First-principles data

Crystal, Symmetry, System, Method, Remark, Result
the reactant complex of the gas-phase abstraction Ru(cymene)(tmm) + H → Ru(cyclo[C(CH(CH2)(CH3))CHCHC(CH3)CHCH])(tmm) + H2, -, "doublet; cymene: p-cymene, tmm: trimethylenemethane", PW6B95-D3(BJ)//ωB97X-D3(BJ), not checked against measurements, enthalpy at 298 K relative to the separated reactants -1.4 kJ/mol
InGaZnO4 (space group R3m) doped with 1.4×10²¹ cm⁻³ Hf on 11.1% of the In sites, -, "periodically doped crystal, Ga and Zn segregated by layer, neutral dopants in a C_s configuration, cell held at the pristine r2SCAN size and shape, no spin-orbit interaction", LAK on r²SCAN geometries, "the same calculation in HSE06 missed its lab check; another form is close in energy, and other methods may prefer it", rise of the absorption edge (undoped host with as many electrons in rigid bands) 1.323 eV; optical effective mass (undoped host with as many electrons in rigid bands) 0.466 m_e; unscreened plasma energy (undoped host with as many electrons in rigid bands) 2.01 eV
"amorphous multicomponent oxide with In, Ga and Zn cations in a mole ratio of 1:1:4", -, "O atom (bonded to 4 Zn; 3.60 Å from the defect) at an O vacancy holding two H (charge +2; as one H on metal and a hydroxyl; the missing O was bonded to 4 Zn; nearest metals Zn at 2.0 Å, Zn at 2.3 Å, Zn at 2.3 Å, Zn at 2.3 Å and Zn at 3.5 Å)", LAK on r²SCAN geometries, such values missed their lab check; a learned potential made the glass, quadrupole coupling C_Q of ¹⁷O -2.25 MHz
"amorphous multicomponent oxide with In, Ga and Zn cations in a mole ratio of 5:1:6", -, "Ga atom (neighbours O at 1.83, 1.86 and 1.88 Å; H at 1.57 Å; nearest metal In at 3.05 Å; 1.57 Å from the defect) at an O vacancy holding one H (charge -1; as H on metal; the missing O was bonded to 1 In, 1 Ga and 1 Zn; nearest metals In at 1.7 Å, In at 2.0 Å, In at 2.3 Å, Zn at 2.3 Å and Zn at 3.7 Å)", HSE06 ΔSCF on r²SCAN geometries, "not checked against measurements; a learned potential made the glass; the structure isn't a minimum in HSE06; metals trap two of the electrons, and in HSE06 such forms are almost never as stable as charge +1; without the cell's charged background, about 0.2 eV higher per unit of positive charge", core-level Ga 2p binding-energy shift (relative to its element's mean in the defect-free film) -0.01 eV
(110) rs-SrO/rs-BaO SL, -, "3 and 1 cation planes in turn, stress-free, space group Pmmm, pseudocubic axes a ≤ b, single domain at 0 K and fixed strain", PBEsol, not checked against measurements, lowest principal static permittivity 29.7; middle principal static permittivity 32.8; highest principal static permittivity 47.7
bare Pnma-NiSi(010) (shortest cell edge along b), -, "F atom (in CF2; bonded to C; one of 2 alike) of reacted CF3 (split into CF2 (on Si) and F (on Si)), surface concentration Γ = 0.89 nm⁻²", r²SCAN on r²SCAN+rVV10 geometries, "the thin slab distorts; the surface is metastable, as it has a lower form; other products may be lower", "Bader charge of F (ground state) -0.68 e; Bader charge of F (with the core hole, counting its charge) 0.02 e; adsorbate's gain of Bader electrons with the core hole (which overstates the charge transfer) 0.55"
amorphous In-Ga-O with In:Ga = 1:1, -, "H atom (neighbours In at 1.88 Å (which has 5 O), In at 2.00 Å (5 O); nearest O at 2.58 and 2.69 Å) at an O vacancy holding one H (charge +1; as H on metal; the missing O was bonded to 2 In and 1 Ga; nearest metals In at 1.8 Å, In at 2.0 Å, Ga at 2.8 Å, In at 3.6 Å and Ga at 3.7 Å)", HSE06 on r²SCAN geometries, "such values missed their lab check, which had only other elements; a learned potential made the glass; includes a lasting rearrangement of the glass", quadrupole coupling C_Q of ²H 0.040 MHz; field-gradient asymmetry η 0.66
Cu atom occupying an W site in amorphous W50Si20N30, -, mean value over the sites sampled, r2SCAN, not checked against measurements; a learned potential made the glass; the glass settled further at some sites, substitution energy (against bulk Cu and bulk W) 1.04 eV
OH-terminated α-cristobalite SiO2(101) with 4.9 single Si-OH groups per nm², -, "band of the O-H stretch of OH bonded to Si (2 modes per cell) at the reacting site before the step Hf-O-H* + HfCl4 → Hf-O-HfCl3* + HCl (earlier: HfCl4 binds at O-H and loses Cl as HCl, then H2O replaces the grafted group's Cl with OH, releasing HCl (three times)), simulation cell of 1.6 nm²", r²SCAN+rVV10, not checked against measurements, "infrared intensity (per cell, field normal to the surface) 8.9 km/mol"
"amorphous multicomponent oxide with In, Ga and Zn cations in a mole ratio of 1:3:6", -, "Zn atom (bonded to 5 O at 1.91 to 2.34 Å), no defects, quench #4", HSE06 on r²SCAN geometries, such values missed their lab check; a learned potential made the glass, quadrupole coupling C_Q of ⁶⁷Zn -28.9 MHz
an isolated pair of neutral P and Ru atoms, -, "lowest electronic state found, relative to the separate atoms", scalar-relativistic Hartree-Fock, not checked against measurements, interaction energy (0.5 Å apart) 1227.7 eV; interaction energy (0.6 Å apart) 705.3 eV; interaction energy (0.7 Å apart) 430.5 eV; interaction energy (0.8 Å apart) 270.0 eV; interaction energy (0.9 Å apart) 169.1 eV; interaction energy (1 Å apart) 105.4 eV
(001) rs-SrO/rs-BaO SL, -, "1/1 cation-plane stacking, stress-free, P4/mmm, pseudocubic a ≤ b", r²SCAN+rVV10, not checked against measurements; functionals disagree on whether it's polar; its symmetry isn't settled, ionic polarization from formal charges 0.0 μC/cm²
N on O's site in a stack of amorphous Al2O3 between Mo(110) electrodes with 6.2 more O per nm², -, "1.0 Å from the electrode's outer plane at interface 1, at a site bonded to 1 Al + 3 Mo, 8.9×10¹³ per cm²", r2SCAN, one site in one model; the defect moves or rebonds away from this site; includes a wider rearrangement of the stack; only its sign was checked against measurements, shift of the electron barrier (positive if the effective work function rises) 0.13 eV
clean Mo(110) surface, -, "inhibitor layer of pinacolborane (bound by HBpin → BC6H12O2* + ½ H2), supercell area of 1.54 nm²", optB88-vdW//r²SCAN+rVV10, r2SCAN+rVV10 missed its lab check on layers' densities and losses; its electronic state is in doubt; this form may be reached only by further steps, reaction energy per added molecule (from 2.6 to 3.3 per nm²) 3.96 eV
CuSe2, Pa-3, r2SCAN structure, PBEsol, -, ballistic conductance per area (across the (001) plane) 0.472 ×10¹⁵ S/m²; ballistic conductance per area (across the (110) plane) 0.486 ×10¹⁵ S/m²; ballistic conductance per area (across the (111) plane) 0.507 ×10¹⁵ S/m²
F in place of one Si atom 2.1 Å below the Ru/Si-terminated CsCl-type RuSi(110) surface, -, -, rev-vdW-DF2, this method missed its lab check on pure metals, "substitution energy (F taken from gaseous HF minus ½ H2, Si returned to solid Si) 4.11 eV; segregation energy (from the like site 4.2 Å deep, negative if this site is favored) 0.41 eV"